Simulation summary

NiGaO3 in P-1, neutral O vacancy, O-rich by r2SCAN -> defect formation energy 2.3 eV
Hf2Ni3Si4 in Cmce, (111) surface, no spin by r2SCAN -> surface energy 2.0 J/m2
TmIrO4 in P21/c, (100) surface by PET-MAD, on structures that it relaxed and DFT didn't (remark: on (100), O next to Tm, H to O) -> barrier to splitting gaseous H2O by a learned potential, which relaxed the structures 0.03 eV, barrier to splitting adsorbed H2O by a learned potential, which relaxed the structures 1.03 eV, transition-state energy for splitting H2O by a learned potential, which relaxed the structures 0.03 eV, energy of H2O's fragments side by side by a learned potential, which relaxed the structures 0.02 eV
Cd5Se4S in Imm2, No. 44 by r2SCAN+rVV10 -> density 5.46 g/cm³, energy above competing phases 3 meV/atom, cohesive energy 2.79 eV/atom
Ag8Al intermetallic in I4/mmm, No. 139 by r2SCAN -> volume 17 Å³/atom
tetragonal AgTmTe2 by r2SCAN+rVV10 -> shear modulus 25 GPa, Young's modulus 64 GPa
calcium iodide CaI2 in P-3m1, No. 164 by HSE06 -> calculated least direct gap 5.21 eV
hafnium cobalt arsenide HfCoAs in Pnma, No. 62 by r2SCAN -> bulk modulus 194 GPa